{"formula": "BaSr2In2O6", "sg": "I4mm, tetragonal", "xc": "r2SCAN meta-GGA", "barium 5p occupation number per atom": 5.9, "VBM-referenced center of mass of the occupied Ba 5p partial DOS [eV]": -11.03, "indium 5s occupation number per atom": 0.6, "VBM-referenced center of mass of the occupied In 5s partial DOS [eV]": -5.12, "indium 5p occupation number per atom": 0.8, "VBM-referenced center of mass of the occupied In 5p partial DOS [eV]": -2.95}
{"formula": "Mg30ZnFeO32", "sg": "P4/mmm, tetragonal", "xc": "r2SCAN+U", "zinc 3d occupation number per atom": 9.9, "VBM-referenced center of mass of the occupied Zn 3d partial DOS [eV]": -6.04, "iron 3d occupation number per atom": 6.2, "VBM-referenced center of mass of the occupied Fe 3d partial DOS [eV]": -3.34, "oxygen 2p occupation number per atom": 5.5, "VBM-referenced center of mass of the occupied O 2p partial DOS [eV]": -3.83}